formula, case, functional, remark, result
Si(CH3)3* dissociation into Si(CH3)2* and CH3* on Pt(111), -, harmonic transition-state theory on optB88-vdW//rev-vdW-DF2, the same calculation in rev-vdW-DF2 missed its lab check on barriers, "log10 of the forward rate constant in s⁻¹ (200 °C) 7.1; log10 of the forward rate constant in s⁻¹ (300 °C) 8.1; log10 of the forward rate constant in s⁻¹ (400 °C) 8.7; log10 of the backward rate constant in s⁻¹ (300 °C, per site at unit coverages) 2.9"
the reaction Me-amd* → CH3CNCH3* + CH3N* on Al-terminated NiAl(100), "Me-amd: N,N'-dimethylacetamidinate", harmonic transition-state theory on rev-vdW-DF2, this method missed its lab check on barriers, "log10 of the forward rate constant in s⁻¹ (200 °C) 10.9; log10 of the forward rate constant in s⁻¹ (300 °C) 11.4; log10 of the forward rate constant in s⁻¹ (400 °C) 11.7; log10 of the backward rate constant in s⁻¹ (300 °C, per site at unit coverages) 7.9"
CH2OH* → CH2* + OH* on Al-terminated Ni2Al3(10-11), -, harmonic transition-state theory on r2SCAN+rVV10//rev-vdW-DF2, the same calculation in rev-vdW-DF2 missed its lab check on barriers, "log10 of the forward rate constant in s⁻¹ (200 °C) 8.1; log10 of the forward rate constant in s⁻¹ (300 °C) 9.1; log10 of the forward rate constant in s⁻¹ (400 °C) 9.8; log10 of the backward rate constant in s⁻¹ (300 °C, per site at unit coverages) -7.4"
dissociation of adsorbed SiF2I into adsorbed SiFI and F on Mo/Si-terminated tetragonal MoSi2(110), -, harmonic transition-state theory on rev-vdW-DF2, this method missed its lab check on barriers, "log10 of the forward rate constant in s⁻¹ (200 °C) 2.7; log10 of the forward rate constant in s⁻¹ (300 °C) 4.4; log10 of the forward rate constant in s⁻¹ (400 °C) 5.6; log10 of the backward rate constant in s⁻¹ (300 °C, per site at unit coverages) 11.5"
reaction CoCp2* → Co(cyclo[CCHCHCHCH])(Cp)* + H* on Co/Si-terminated CoSi(100) precovered with 6.4 Cl per nm², 1.56 nm² cell, harmonic transition-state theory on r2SCAN+rVV10//rev-vdW-DF2, "the same calculation in rev-vdW-DF2 missed its lab check on clean surfaces' barriers; includes a transfer of charge that depends on the cell, and is probably overstated; the slab's lower magnetic state isn't used; may be too fast, as any rise to the separated fragments isn't counted", log10 of the forward rate constant in s⁻¹ (200 °C) 5.1; log10 of the forward rate constant in s⁻¹ (300 °C) 6.4; log10 of the forward rate constant in s⁻¹ (400 °C) 7.2
"loss of one H atom from adsorbed CH3CH(CH3)OH to the Mo(110) surface, leaving CH3CH(CH2)OH* and H*, at a fluorine precoverage of 10.7 atoms per nm²", 1.12 nm² cell, harmonic transition-state theory on rev-vdW-DF2, "this method missed its lab check on clean surfaces' barriers; the layer has a lower arrangement that the search missed; the layer rearranges into a higher form than its reference, and a lower one may exist; may be too fast, as any rise to the separated fragments isn't counted", log10 of the forward rate constant in s⁻¹ (200 °C) 0.6; log10 of the forward rate constant in s⁻¹ (300 °C) 2.7; log10 of the forward rate constant in s⁻¹ (400 °C) 4.1
the reaction Co(iPr-amd)* → Co(CH3CH(CH3)NC(CH2)NCH(CH3)CH3)* + H* on Co/Si-terminated CoSi2(110), "iPr-amd: N,N'-diisopropylacetamidinate", harmonic transition-state theory on optB88-vdW//rev-vdW-DF2, the same calculation in rev-vdW-DF2 missed its lab check on barriers; a much lower path may exist, "log10 of the forward rate constant in s⁻¹ (200 °C) -5.1; log10 of the forward rate constant in s⁻¹ (300 °C) -2.1; log10 of the forward rate constant in s⁻¹ (400 °C) 0.0; log10 of the backward rate constant in s⁻¹ (300 °C, per site at unit coverages) 2.4"
"HfSi(210) surface reaction SiICH3* → SiCH3* + I* (Si-terminated slab, cell edges b < c < a)", -, harmonic transition-state theory on RPBE//rev-vdW-DF2, -, "log10 of the forward rate constant in s⁻¹ (200 °C) 10.4; log10 of the forward rate constant in s⁻¹ (300 °C) 10.8; log10 of the forward rate constant in s⁻¹ (400 °C) 11.1; log10 of the backward rate constant in s⁻¹ (300 °C, per site at unit coverages) 11.3"
CHCHCHCHCCH* → CHCHCHCH* + CHC* on Hf/N-terminated HfN(100), -, harmonic transition-state theory on optB88-vdW//rev-vdW-DF2, the same calculation in rev-vdW-DF2 missed its lab check on barriers; a much lower path may exist, "log10 of the forward rate constant in s⁻¹ (200 °C) 0.4; log10 of the forward rate constant in s⁻¹ (300 °C) 2.6; log10 of the forward rate constant in s⁻¹ (400 °C) 4.2; log10 of the backward rate constant in s⁻¹ (300 °C, per site at unit coverages) 6.8"
surface reaction CH2CO_ads → CH2C_ads + O_ads on NiSi(010) terminated by both Ni and Si atoms (axis convention b < a < c), -, harmonic transition-state theory on optB88-vdW//rev-vdW-DF2, the same calculation in rev-vdW-DF2 missed its lab check on barriers, "log10 of the forward rate constant in s⁻¹ (200 °C) -1.8; log10 of the forward rate constant in s⁻¹ (300 °C) 0.8; log10 of the forward rate constant in s⁻¹ (400 °C) 2.7; log10 of the backward rate constant in s⁻¹ (300 °C, per site at unit coverages) -7.6; log10 of the reaction probability per collision from the gas (300 °C) 0.0"
the reaction CHCHCCHCO* → CHCHCCHC* + O* on Ir(100), -, harmonic transition-state theory on optB88-vdW//rev-vdW-DF2, the same calculation in rev-vdW-DF2 missed its lab check on barriers, "log10 of the forward rate constant in s⁻¹ (200 °C) 0.8; log10 of the forward rate constant in s⁻¹ (300 °C) 2.8; log10 of the forward rate constant in s⁻¹ (400 °C) 4.2; log10 of the backward rate constant in s⁻¹ (300 °C, per site at unit coverages) 4.7"
the reaction NiCp(NO)* → Ni(cyclo[CCHCHCHCH])(NO)* + H* on Ni-terminated δ-Ni2Si(100) (axes b < a < c) precovered with 5.7 CH3 per nm², 1.05 nm² cell, harmonic transition-state theory on RPBE//rev-vdW-DF2, "the layer rearranges into a higher form than its reference, and a lower one may exist; may be too fast, as any rise to the separated fragments isn't counted; the reactant is unbound in this method, so this means little", log10 of the forward rate constant in s⁻¹ (200 °C) 3.3; log10 of the forward rate constant in s⁻¹ (300 °C) 5.1; log10 of the forward rate constant in s⁻¹ (400 °C) 6.5
*CH2CHCH + *O → *CHCHCH + *OH on Rh(100), -, harmonic transition-state theory on optB88-vdW//rev-vdW-DF2, "the same calculation in rev-vdW-DF2 missed its lab check on barriers; a lower path, on which other bonds change too, may exist", "log10 of the forward rate constant in s⁻¹ (200 °C, per site at unit coverages) -0.3; log10 of the forward rate constant in s⁻¹ (300 °C, per site at unit coverages) 2.0; log10 of the forward rate constant in s⁻¹ (400 °C, per site at unit coverages) 3.6; log10 of the backward rate constant in s⁻¹ (300 °C, per site at unit coverages) -0.1"
AlCl2* + CuCl* -> AlCl3* + Cu* on Al/Cu-terminated θ CuAl2 (101), -, harmonic transition-state theory on rev-vdW-DF2, "this method missed its lab check on barriers; only an estimate, as no saddle converged", "log10 of the forward rate constant in s⁻¹ (200 °C, per site at unit coverages) 8.0; log10 of the forward rate constant in s⁻¹ (300 °C, per site at unit coverages) 8.8; log10 of the forward rate constant in s⁻¹ (400 °C, per site at unit coverages) 9.3; log10 of the backward rate constant in s⁻¹ (300 °C, per site at unit coverages) 7.5"
reaction Sc(MeCp)* + H* → Sc* + MeCpH* on Sc/Si-terminated ScSi(010) (axes c < a < b), MeCpH: 1-methylcyclopentadiene, harmonic transition-state theory on rev-vdW-DF2, "this method missed its lab check on barriers; the saddle is only one stage's, and another may be higher; a lower path, on which other bonds change too, may exist; DFT didn't follow the whole path", "log10 of the forward rate constant in s⁻¹ (200 °C, per site at unit coverages) -14.2; log10 of the forward rate constant in s⁻¹ (300 °C, per site at unit coverages) -9.5; log10 of the forward rate constant in s⁻¹ (400 °C, per site at unit coverages) -6.1; log10 of the backward rate constant in s⁻¹ (300 °C, per site at unit coverages) 7.1"
"SiH3Cl(ads) → SiH2Cl(ads) + H(ads) on Mo3Si(110) (Si termination, Cl precoverage 8.9 nm⁻²)", 1.35 nm² cell, harmonic transition-state theory on RPBE//rev-vdW-DF2, "the saddle has no imaginary mode on a rigid slab; the layer rearranges into a higher form than its reference, and a lower one may exist; DFT didn't follow the whole path", "log10 of the forward rate constant in s⁻¹ (200 °C) -11.5; log10 of the forward rate constant in s⁻¹ (300 °C) -7.7; log10 of the forward rate constant in s⁻¹ (400 °C) -5.1; log10 of the backward rate constant in s⁻¹ (300 °C, per site at unit coverages) 9.0; log10 of the reaction probability per collision from the gas (300 °C, if the layer doesn't block it) -23.5"